Task: estimate the HSEsol result for Tl₂₄Hg₇CdBr₄₀ (I-4m2).
Answer: calculated E_gap 2.7 eV